First-principles data

When GaAlBN3 [Imm2] is calculated with hybrid DFT (HSE06), the ρ_calc is 4.580 g/cm³, the mean nearest-neighbor separation is 1.769 angstrom, the unit-cell edge length a is 2.903 angstrom, the b-axis lattice constant is 2.912 angstrom, the c is 12.83 angstrom and the average N-site bond length (4 nearest neighbors) is 1.810 angstrom.
When Hf2RuSi2 [Immm] is calculated with DFT (r2SCAN), the ρ_calc is 10.53 g/cm³, the mean nearest-neighbor separation is 2.539 angstrom, the unit-cell edge length a is 3.817 angstrom, the b-axis lattice constant is 5.229 angstrom, the c is 8.121 angstrom and the average Ru-site bond length (4 nearest neighbors) is 2.381 angstrom.
When Cu2HgSnS4 [I-42m] is calculated with DFT (r2SCAN), the ρ_calc is 5.592 g/cm³, the mean nearest-neighbor separation is 2.357 angstrom, the unit-cell edge length a is 5.588 angstrom, the c is 10.93 angstrom and the average Hg-site bond length (4 nearest neighbors) is 2.570 angstrom. Experimentally, it has a density of 5.646 g/cm³ (stannite, 300 K, X-ray) and a = 5.566 Å (tetragonal).
We ran DFT (r2SCAN) on In4AlSb4As [Imm2] and found that its ρ_calc is 5.357 g/cm³, its mean nearest-neighbor separation is 2.741 angstrom, its unit-cell edge length a is 4.508 angstrom, its b-axis lattice constant is 4.526 angstrom, its c is 31.85 angstrom and its average Sb-site bond length (4 nearest neighbors) is 2.799 angstrom.
We ran DFT (r2SCAN) on CdPbTe2 [R-3m] and found that its ρ_calc is 7.593 g/cm³, its mean nearest-neighbor separation is 3.113 angstrom, its unit-cell edge length a is 4.465 angstrom, its c is 21.84 angstrom and its average Cd-site bond length (6 nearest neighbors) is 3.068 angstrom.
We ran DFT (r2SCAN) on Ti6Co4CuAg [I4/mmm] and found that its ρ_calc is 6.785 g/cm³, its mean nearest-neighbor separation is 2.611 angstrom, its unit-cell edge length a is 4.172 angstrom, its c is 19.53 angstrom, its average nearest-neighbor distance around Cu (CN = 14) is 2.923 angstrom and its average nearest-neighbor distance around Ag (CN = 14) is 2.923 angstrom.
We ran DFT (r2SCAN) on Ca2NCl [R-3m] and found that its ρ_calc is 2.842 g/cm³, its mean nearest-neighbor separation is 2.563 angstrom, its unit-cell edge length a is 3.647 angstrom, its c is 19.72 angstrom and its average Ca-site bond length (3 nearest neighbors) is 2.435 angstrom. When it is measured, a = 3.666, c = 19.711 Å.
We ran DFT (r2SCAN) on HfGe5N8 [F-43m] and found that its ρ_calc is 7.357 g/cm³, its mean nearest-neighbor separation is 1.965 angstrom, its unit-cell edge length a is 8.388 angstrom, its average nearest-neighbor distance around Ge (CN = 4) is 1.983 angstrom and its average nearest-neighbor distance around Hf (CN = 4) is 2.010 angstrom.
We ran DFT (r2SCAN) on VSe4 [P4/mcc] and found that its ρ_calc is 5.708 g/cm³, its mean nearest-neighbor separation is 2.563 angstrom, its unit-cell edge length a is 5.827 angstrom, its c is 6.285 angstrom and its average V-site bond length (8 nearest neighbors) is 2.584 angstrom.
We ran DFT (r2SCAN) on MgZrRh [P4/nmm] and found that its ρ_calc is 6.645 g/cm³, its mean nearest-neighbor separation is 2.767 angstrom, its unit-cell edge length a is 3.275 angstrom, its c is 10.18 angstrom and its average Rh-site bond length (12 nearest neighbors) is 2.941 angstrom.
We ran DFT (r2SCAN) on InGaB2N4 [R3m] and found that its ρ_calc is 5.737 g/cm³, its mean nearest-neighbor separation is 1.689 angstrom, its unit-cell edge length a is 2.966 angstrom, its c is 29.89 angstrom and its average B-site bond length (4 nearest neighbors) is 1.717 angstrom.
When Ba2HfZrO6 [Fm-3m] (-2% biaxial strain in the (001) plane) is calculated with DFT (r2SCAN), the ρ_calc is 7.470 g/cm³, the mean nearest-neighbor separation is 2.226 angstrom, the min. Zr–1NN distance is 2.061 angstrom, the distance from zirconium to the furthest atom in its first coordination sphere is 2.130 angstrom and the out-of-plane strain normal to (001) is 1.115 %.
When SrAl2P2 [R-3m] is calculated with hybrid DFT (HSE06), the ρ_calc is 2.974 g/cm³, the mean nearest-neighbor separation is 2.572 angstrom, the unit-cell edge length a is 3.904 angstrom, the c is 25.84 angstrom and the average Al-site bond length (4 nearest neighbors) is 2.481 angstrom.
When NiTa2O6 [C2/m] is calculated with DFT (PBEsol), the ρ_calc is 8.035 g/cm³, the mean nearest-neighbor separation is 1.877 angstrom, the unit-cell edge length a is 9.769 angstrom, the b-axis lattice constant is 3.723 angstrom, the c is 6.495 angstrom and the β (conventional cell) is 115.3 degrees.
When K2SrNi2S4 [C2/m] is calculated with DFT (PBEsol), the ρ_calc is 3.201 g/cm³, the mean nearest-neighbor separation is 2.498 angstrom, the unit-cell edge length a is 15.47 angstrom, the b-axis lattice constant is 3.860 angstrom, the c is 8.011 angstrom and the β (conventional cell) is 116.8 degrees.
When GaAl4As2P3 [I-4m2] is calculated with DFT (r2SCAN), the ρ_calc is 3.265 g/cm³, the mean nearest-neighbor separation is 2.398 angstrom, the unit-cell edge length a is 3.929 angstrom, the c is 27.69 angstrom and the average P-site bond length (4 nearest neighbors) is 2.382 angstrom.
When Al3BP3Sb [Pmm2] is calculated with DFT (r2SCAN), the ρ_calc is 3.167 g/cm³, the mean nearest-neighbor separation is 2.319 angstrom, the unit-cell edge length a is 3.786 angstrom, the b-axis lattice constant is 3.817 angstrom, the c is 22.23 angstrom and the average Sb-site bond length (4 nearest neighbors) is 2.508 angstrom.
We ran DFT (PBEsol) on BaScSb [P4/nmm] and found that its ρ_calc is 5.295 g/cm³, its mean nearest-neighbor separation is 3.147 angstrom, its unit-cell edge length a is 4.612 angstrom, its c is 8.964 angstrom and its average Sc-site bond length (8 nearest neighbors) is 3.120 angstrom.
When Ti3Al [Pmmn] is calculated with DFT (r2SCAN), the ρ_calc is 4.256 g/cm³, the mean nearest-neighbor separation is 2.782 angstrom, the unit-cell edge length a is 4.649 angstrom, the b-axis lattice constant is 5.586 angstrom, the c is 5.125 angstrom and the shortest distance between aluminum and a neighbouring atom is 2.797 angstrom. Experimentally, Ti3Al (P63/mmc) has a density of 4.2 g/cm³.
When SrSe2 [I4/mmm] is calculated with DFT (PBEsol), the ρ_calc is 4.710 g/cm³, the mean nearest-neighbor separation is 2.829 angstrom, the unit-cell edge length a is 5.693 angstrom, the c is 5.343 angstrom and the average Sr-site bond length (6 nearest neighbors) is 3.144 angstrom.
We ran DFT (r2SCAN) on Mg4ZnCd3Ga4 [P-43m] and found that its ρ_calc is 5.060 g/cm³, its mean nearest-neighbor separation is 2.668 angstrom, its unit-cell edge length a is 6.346 angstrom and its average Ga-site bond length (10 nearest neighbors) is 3.004 angstrom.
We ran r2SCAN+D3(BJ) on TiPt2Se3Te3 [P3m1] and found that its ρ_calc is 8.258 g/cm³, its mean nearest-neighbor separation is 2.623 angstrom, its unit-cell edge length a is 3.802 angstrom, its c is 16.99 angstrom and its average Ti-site bond length (6 nearest neighbors) is 2.765 angstrom.
When VCr2 [I4/mmm] is calculated with DFT (r2SCAN), the ρ_calc is 7.264 g/cm³, the mean nearest-neighbor separation is 2.462 angstrom, the unit-cell edge length a is 2.862 angstrom, the c is 8.648 angstrom and the average Cr-site bond length (8 nearest neighbors) is 2.473 angstrom.
We ran DFT (r2SCAN) on Zr3Cd [Pm-3m] and found that its ρ_calc is 7.267 g/cm³, its mean nearest-neighbor separation is 3.148 angstrom, its unit-cell edge length a is 4.452 angstrom and its average Cd-site bond length (12 nearest neighbors) is 3.148 angstrom.